{"formula": "wet-etch step in which aqueous F⁻ breaks the SiH₂-Si bond on a Si(100)-like edge of the H-capped Si10 cage", "case": "adduct-free direct pathway, 1 M etchant, 3 added explicit waters", "xc": "ωB97M-V/C-PCM//B3LYP-D4", "remark": "this method missed its lab check", "Gibbs energy change ΔG for forming the prereaction complex from the separated reactants at 25 °C [kJ/mol]": 41.7, "ΔG‡ of the first step (concerted Si–F formation and Si–Si cleavage) measured from the separated reactants at 25 °C [kJ/mol]": 83.8, "relative Gibbs energy ΔG of the intermediate (bond cleaved, incoming group bound to the central atom, 25 °C, separated reactants as zero) [kJ/mol]": 65.8, "ΔG‡ of TS2 (Si–O bond making with H transfer, 25 °C) measured from the separated reactants [kJ/mol]": 88.7, "ΔG(separated reactants → product complex) at 25 °C [kJ/mol]": -22.5}
{"formula": "isolated slab with 5 metal-atom layers built from bulk P21/c Hf₀.₅Zr₀.₅O₂ in the (001) orientation", "case": "Hf/Zr/Hf/Zr plane sequence, bare faces", "xc": "r2SCAN+rVV10", "remark": "not checked against measurements", "⟨M–O⟩ bond length of 2-coordinated O at the lower-vacuum-level termination [Å]": 2.03, "average QTAIM atomic charge of O coordinated to 2 cations at the surface with the lower vacuum level [e]": -1.27, "⟨M–O⟩ bond length of 3-coordinated O at the lower-vacuum-level termination [Å]": 2.06, "average QTAIM atomic charge of O coordinated to 3 cations at the surface with the lower vacuum level [e]": -1.28, "⟨M–O⟩ bond length of 4-coordinated O at the lower-vacuum-level termination [Å]": 2.25, "average QTAIM atomic charge of O coordinated to 4 cations at the surface with the lower vacuum level [e]": -1.37}